First-principles data

ωB97X-D3(BJ) predicts that gaseous W(NtBu)2 (name: bis(tert-butylimido)tungsten) has a center-to-ligand W-N separation of 1.728 Å and a N–W–N valence angle of 113 deg.